DFT results

exit-channel complex of the gas-phase ReCl₅ + AlH(CH₃)₂ → ReHCl₄ + Al(CH₃)₂Cl ligand exchange, spin triplet | ωB97X-D3(BJ) | distance between the Re and Cl atoms whose bond is broken in the reaction 2.48 Å | MBO(Re–Cl) for the bond broken during the reaction 0.58 | distance between the Al and H atoms whose bond is broken in the reaction 2.96 Å | MBO(Al–H) for the bond broken during the reaction 0.00 | Re-H bond distance (bond that forms during the reaction) 1.63 Å | rhenium-hydrogen bond order from Mayer analysis for the bond that the reaction forms 0.92